{"formula": "TiAl2", "sg": "Cmmm", "case": "Ag substituting for Al (site 1 of 3), 1 in 24", "xc": "r2SCAN+rVV10", "N(E) within ~0.4 eV of EF [states/eV per atom]": 0.465}
{"formula": "IrFe14V", "sg": "No. 65", "xc": "vdW-DF2", "remark": "doubtful", "N(E) within ~0.4 eV of EF [states/eV per atom]": 0.913, "near-EF spin polarization [%]": 9.62, "largest on-site spin moment [μ_B]": 2.397}
{"formula": "Mo3NbTi4C4", "sg": "No. 160", "case": "Nb_Mo×, 24-atom supercell", "xc": "OFR2", "N(E) within ~0.4 eV of EF [states/eV per atom]": 0.777}
{"formula": "SrW4O12", "sg": "Im-3m", "case": "neutral O vacancy, 34-atom cell", "xc": "LDA", "remark": "doubtful", "N(E) within ~0.4 eV of EF [states/eV per atom]": 0.225}
{"formula": "Ti6O", "sg": "No. 12", "xc": "OFR2", "N(E) within ~0.4 eV of EF [states/eV per atom]": 0.861}
{"formula": "NiMgCaGe2", "sg": "No. 119", "case": "Zr_Ca, 1/5 substitution", "xc": "r2SCAN", "N(E) within ~0.4 eV of EF [states/eV per atom]": 0.324}
{"formula": "Y5BSe4", "sg": "No. 87", "xc": "r2SCAN", "N(E) within ~0.4 eV of EF [states/eV per atom]": 0.320}
{"formula": "Hf6CN", "sg": "No. 163", "case": "Pb_Hf, 1/24 substitution", "xc": "r2SCAN+SOC", "N(E) within ~0.4 eV of EF [states/eV per atom]": 0.611}
{"formula": "MoZrBa2O6", "sg": "No. 139", "xc": "WC", "N(E) within ~0.4 eV of EF [states/eV per atom]": 0.400, "near-EF spin polarization [%]": 21.28, "largest on-site spin moment [μ_B]": 0.508}
{"formula": "LaCa2N2", "sg": "No. 166", "case": "Va_La×, 35-atom supercell", "xc": "LDA", "N(E) within ~0.4 eV of EF [states/eV per atom]": 0.213}
{"formula": "Ni5Pd4Co7", "sg": "No. 25", "case": "Fe_Ni (next to 2 Co, 8 Ni and 2 Pd), with 20% iron", "xc": "PBEsol", "N(E) within ~0.4 eV of EF [states/eV per atom]": 1.018, "near-EF spin polarization [%]": -64.22, "total spin magnetic moment of the cell [μ_B]": 18.82, "largest on-site spin moment [μ_B]": 2.670}
{"formula": "AuBa2Te2F2", "sg": "No. 115", "case": "I_Te, 1/8 substitution", "xc": "OFR2", "N(E) within ~0.4 eV of EF [states/eV per atom]": 0.387}
{"formula": "SnIn3", "sg": "No. 123", "case": "Va_Sn×, 32-atom supercell", "xc": "LDA", "remark": "doubtful", "N(E) within ~0.4 eV of EF [states/eV per atom]": 0.464}
{"formula": "ordered Si1.5Sn0.5C", "sg": "No. 156", "case": "O_C (site 2 of 4), 1/12 substitution", "xc": "optPBE-vdW", "N(E) within ~0.4 eV of EF [states/eV per atom]": 0.134}
{"formula": "Bi2YbO4Br", "sg": "No. 123", "xc": "r2SCAN", "N(E) within ~0.4 eV of EF [states/eV per atom]": 0.403}
{"formula": "Ti4TaRu3Cu2", "sg": "Cm", "case": "neutral Ti-on-Ru antisite (next to 3 Ta and 5 Ti), 30-atom cell", "xc": "r2SCAN+SOC", "N(E) within ~0.4 eV of EF [states/eV per atom]": 0.753}
{"formula": "T′-lanthanum cuprate", "case": "H_O (6-fold site), 1/20 substitution", "xc": "HSE06", "N(E) within ~0.4 eV of EF [states/eV per atom]": 0.033}
{"formula": "ZrScPSe", "sg": "No. 160", "case": "P_Se×, 52-atom supercell", "xc": "HSEsol", "N(E) within ~0.4 eV of EF [states/eV per atom]": 0.251}
{"formula": "Ta2Co", "sg": "I4/mcm", "case": "Au substituting for Co, 1 in 8", "xc": "v2-sregTM", "N(E) within ~0.4 eV of EF [states/eV per atom]": 0.889}
{"formula": "PdPt3Se8", "sg": "No. 166", "xc": "r2SCAN+D3(BJ)", "N(E) within ~0.4 eV of EF [states/eV per atom]": 0.130}
{"formula": "Hf3Te2", "sg": "I4/mmm", "case": "Cd substituting for Hf (10-fold site), 1 in 15", "xc": "r2SCAN+rVV10", "N(E) within ~0.4 eV of EF [states/eV per atom]": 0.487}
{"formula": "Nb4Ta2As3P3", "sg": "No. 1", "case": "Zr_Nb (site 3 of 4), 1/16 substitution", "xc": "HISS", "N(E) within ~0.4 eV of EF [states/eV per atom]": 0.165}
{"formula": "Rh2LaSi2N", "sg": "No. 139", "case": "O_N, 1/5 substitution", "xc": "HSE06", "N(E) within ~0.4 eV of EF [states/eV per atom]": 0.271}
{"formula": "La2Ir3AgSb4", "sg": "C222", "xc": "r2SCAN-L", "N(E) within ~0.4 eV of EF [states/eV per atom]": 0.475}